First-principles data

According to ωB97X-D3(BJ), gaseous RuH (name: ruthenium monohydride) has a Hirshfeld partial charge on ruthenium of 0.15 e, a Hirshfeld partial charge on hydrogen of -0.15 e, an integrated spin density on the Ru atom (Hirshfeld partitioning) of 3.00 and an integrated spin density on the H atom (Hirshfeld partitioning) of 0.00.

According to ωB97X-D3(BJ), gaseous Ru(CO)2(PH3) (name: dicarbonyl(phosphine)ruthenium) has a Hirshfeld partial charge on ruthenium of 0.08 e, a lowest Hirshfeld charge on any carbonyl ligand of -0.17 e, a highest q$_{Hirshfeld}$ among the carbonyl ligands of -0.10 e and a net charge on coordinated phosphine from Hirshfeld population analysis of 0.18 e.

According to ωB97X-D3(BJ), gaseous Ru(acac)(CO) (name: (acetylacetonato)(carbonyl)ruthenium) has a Hirshfeld partial charge on ruthenium of 0.37 e, a stockholder (Hirshfeld) charge of the coordinated acetylacetonate of -0.23 e, a net Hirshfeld charge on coordinated CO of -0.15 e, an integrated spin density on the Ru atom (Hirshfeld partitioning) of 1.01, a Hirshfeld spin population on the acetylacetonato ligand of 0.01 and a Hirshfeld N$_α$ − N$_β$ for the carbonyl ligand of -0.02.

According to ωB97X-D3(BJ), gaseous RuO(OH)2⁻ (doublet, anion of: dihydroxooxoruthenium) has a Hirshfeld partial charge on ruthenium of 0.21 e, a Hirshfeld atomic charge of the terminal O on the Ru centre of -0.48 e, a Hirshfeld group charge of each hydroxido ligand of -0.36 e, an integrated spin density on the Ru atom (Hirshfeld partitioning) of 0.73, a Hirshfeld atomic spin population of the lone oxygen atom on the central ruthenium of 0.24 and a Hirshfeld spin population ρ$_s$ of each hydroxo group of 0.01.

At the ωB97X-D3(BJ) level, gaseous Ru(C2Me2)(CO)3 (name: (2-butyne)tricarbonylruthenium) shows a Hirshfeld partial charge on ruthenium of 0.28 e, a Hirshfeld charge on the 2-butyne ligand of -0.12 e, a lowest Hirshfeld charge on any carbonyl ligand of -0.06 e and a highest q$_{Hirshfeld}$ among the carbonyl ligands of -0.05 e.

According to ωB97X-D3(BJ), gaseous Ru(CO)(PF3)⁻ (doublet, anion of: carbonyl(trifluorophosphine)ruthenium) has a Hirshfeld partial charge on ruthenium of -0.09 e, a net Hirshfeld charge on coordinated CO of -0.40 e, a net Hirshfeld charge of the PF3 fragment of -0.51 e, an integrated spin density on the Ru atom (Hirshfeld partitioning) of 1.01, a Hirshfeld N$_α$ − N$_β$ for the carbonyl ligand of 0.01 and a Hirshfeld spin population on the trifluorophosphine ligand of -0.02.

According to ωB97X-D3(BJ), gaseous RuCl2(OH) (name: dichloro(hydroxo)ruthenium) (remark: a ground state's spin is unsure) has a Hirshfeld partial charge on ruthenium of 0.59 e, a lowest Cl Hirshfeld atomic charge of -0.24 e, a maximum Hirshfeld atomic charge q$_{max}$(Cl) of -0.19 e, a Hirshfeld charge of the hydroxo ligand of -0.16 e, an integrated spin density on the Ru atom (Hirshfeld partitioning) of 2.40 and a minimum Hirshfeld atomic spin population ρ$_s$(Cl) of 0.16.